Simulation summary

- a single Ni adatom at a close-packed step of Ta(110): r2SCAN+rVV10 (remark: this method missed its lab check on metal adatoms; the slab's magnetism may be an artefact) adsorption energy of the adatom attached to the step from the lower terrace, free-atom reference (negative = bound) -5.418 eV
- single Ru adatom at a square-microfaceted A step of Ru(0001) whose edge has W in every third site: PBEsol (remark: the same calculation in r2SCAN+rVV10 missed its lab check on metal adatoms; the added element's arrangement is assumed) adsorption energy of the adatom attached to the step from the lower terrace, free-atom reference (negative = bound) -7.557 eV